Simulation summary

* Mn2Ni4Zn3 (C2/m), (001) surface, 7.4 Å film: AM05 density of states within about 0.2 eV of the Fermi energy 0.660 states/eV per atom, spin polarisation near the Fermi level -23.31 %, largest on-site spin moment 3.013 μ_B
* N5 Sc1 Zr4, (110) slab, about 10 Å thick ({210} on the underlying cubic axes): BEEF-vdW density of states within about 0.2 eV of the Fermi energy 0.373 states/eV per atom
* TaMoNiAl (F-43m), (110) surface, 6.5 Å film: HSE density of states within about 0.2 eV of the Fermi energy 0.541 states/eV per atom
* Nb3V (Fm-3m), (110) surface, 4.5 Å film: optB88-vdW density of states within about 0.2 eV of the Fermi energy 1.502 states/eV per atom
* TiNb2Ru3 (P-3m1), (10-10) surface, 7.6 Å film: HISS density of states within about 0.2 eV of the Fermi energy 0.570 states/eV per atom
* Ni1 Ru1 Si1(001) surface (Pnma), 10.4 Å film: HSE12s density of states within about 0.2 eV of the Fermi energy 0.468 states/eV per atom
* Mn1 Ni2(001) surface (I41/amd), 16.2 Å film: r²SCAN density of states within about 0.2 eV of the Fermi energy 0.595 states/eV per atom, spin polarisation near the Fermi level -50.31 %, largest on-site spin moment 3.959 μ_B
* Au2 In3 Ir1 Y3(10-10) surface (P-62m), 19.8 Å film: vdW-DF-C09 density of states within about 0.2 eV of the Fermi energy 0.752 states/eV per atom
* HfPo (P63/mmc): r²SCAN+SOC density of states within about 0.2 eV of the Fermi energy 0.300 states/eV per atom
* Cu2 Mn1 Pt1 (I4/mmm): HSE density of states within about 0.2 eV of the Fermi energy 0.264 states/eV per atom, spin polarisation near the Fermi level -24.86 %, largest on-site spin moment 4.319 μ_B
* Au4 Ca1 Pd2 (I4/mmm): r²SCAN+SOC density of states within about 0.2 eV of the Fermi energy 0.335 states/eV per atom
* Nb3 Pt2 Ti4, (10-10) slab, about 8 Å thick (on the ordered crystal's own axes), with Pd for the outermost Pt: r²SCAN density of states within about 0.2 eV of the Fermi energy 0.855 states/eV per atom
* B4 Sc1(100) surface (P4/mbm), 3.5 Å film: r²SCAN density of states within about 0.2 eV of the Fermi energy 0.240 states/eV per atom
* Ga1 Ni1 Rh2 Sc4(10-10) surface (R-3m), 6.5 Å film: GGA-PBEsol density of states within about 0.2 eV of the Fermi energy 0.773 states/eV per atom
* Ag2 Ba1 Zn2(100) surface (I4/mmm), 4.7 Å film: HSE (remark: doubtful) density of states within about 0.2 eV of the Fermi energy 0.457 states/eV per atom
* Pt1 Se5 Ta1 (Cmcm), freestanding sheet, 1 layer: MS-B86bl (remark: doubtful) density of states within about 0.2 eV of the Fermi energy 0.219 states/eV per atom